First-principles data

When a tetragonal SnO(001)/mullite-type Bi2Al4O9(010) junction is calculated with r2SCAN+rVV10, the work of separation per unit area is 0.16 J m-2, the d_min (film–substrate) is 3.58 Å and the interfacial dipole is -0.03 eV.
We ran r²SCAN on the Si(110)–ZrNi2Si2 interface and found that its interface energy is 1.30 J m-2.